Formula, Space group, System, Method, Remark, Hole conductivity effective mass (directional harmonic mean) [m_e]
SnWO5, Cc, at 2 gigapascals, DFT (r2SCAN), doubtful, 7.449